First-principles data

Ti<sub>2</sub>TaP<sub>6</sub>TeO<sub>24</sub> (No. 146) was studied in r2SCANh, where its volume equals 13.6 Å³/atom.

Ba<sub>4</sub>Ti<sub>2</sub>Nb<sub>10</sub>O<sub>17</sub>F<sub>2</sub> (No. 139) was studied in r2SCAN meta-GGA, where its volume equals 13.7 Å³/atom.